Computed values

At the HSE06 level, NaSrAs (P6̄2m, #189) shows a calculated min. direct gap of 1.55 eV.
At the r²SCAN level, Ca(SCN)₂ (P4̄m2, #115) shows a calculated min. direct gap of 3.70 eV.
At the HSE06 level, NbOF₃ (Cmcm, #63) shows a calculated min. direct gap of 4.04 eV.
At the HSE06 level, CdIBr (Pmmn, #59) shows a calculated min. direct gap of 3.03 eV.
According to HSE06, ZrBrCl (P6̄m2, #187) has a calculated min. direct gap of 1.93 eV.
According to HSE06, K2Te3 (Immm) has a calculated min. direct gap of 1.32 eV.
According to HSE06, K₂Sn₂O₃ (Pmmn, #59) has a calculated min. direct gap of 1.85 eV.
At the r²SCAN level, BiTiSbO₆ (P3̄1c, #163) shows a calculated min. direct gap of 2.06 eV.
According to HSE06, marcasite-type RuAs₂ has a calculated min. direct gap of 1.55 eV.
According to HSE06, FeIn₂GaTe₄ (C2, #5) has a calculated min. direct gap of 0.66 eV.
At the GGA-PBEsol level, Li₃Al₃(BO₃)₄ (I4̄3d, #220) shows a calculated min. direct gap of 4.90 eV.
According to HSE06, Ba₄Ti₃Si₃O₁₆ (Cm, #8) has a calculated min. direct gap of 5.78 eV.
According to HSE06, RuO₄ (R3c, #161) has a calculated min. direct gap of 3.17 eV.
At the HSE06 level, KTiPSe₅ (C2/m, #12) shows a calculated min. direct gap of 1.76 eV.
According to HSE06, YBiAl₂O₆ (R3, #146) has a calculated min. direct gap of 4.35 eV, a bandgap calculated with spin–orbit coupling (SOC) of 3.81 eV, a density of 7.08 g/cm³ and an energy relative to competing phases of 81 meV per atom.
At the r²SCAN+U level, trirutile Cr₂TeO₆ shows a calculated min. direct gap of 2.15 eV.